{"compound": "otherwise H-covered Ge(110)", "system": "band of the antisymmetric deformation of SiH3 bonded to Ge (2 modes per cell) at the reacting site before the step SiH3* → SiH* + H2(g) (at two bonded surface atoms (Ge-SiH3 and Ge-H)), 1.4 nm² cell", "method": "rev-vdW-DF2", "intensity-weighted band center in the harmonic approximation [cm⁻¹]": 901}